First-principles data

RPBE gives regular Zr-O bond near the a-ZrO₂/a-Al₂O₃ interface (1.3 Å into the amorphous ZrO2 from interface 1, total charge 0, reaction: Zr-O + H2 → Zr-H + H-O) (remark: one path at one site in one model; not checked against measurements) an initial-state energy relative to the isolated neutral site and gas-phase H₂ of 1.60 eV, a saddle-point energy relative to the neutral site and H₂ at infinite separation of 1.99 eV and a formation energy of the final state from the neutral site and gas-phase H₂ of 1.29 eV.
r2SCAN+rVV10 gives an O vacancy near the interface of HfSiO4 on Si(001) (7.1 Å into the amorphous HfSiO4 from interface 1, the upper (001) face of Si against HfSiO4, total charge 0, reaction: the O vacancy + H2 → 2 H on its cations) (remark: one path at one site in one model; not checked against measurements) an initial-state energy relative to the isolated neutral site and gas-phase H₂ of -0.34 eV, a saddle-point energy relative to the neutral site and H₂ at infinite separation of 0.31 eV and a formation energy of the final state from the neutral site and gas-phase H₂ of -0.82 eV.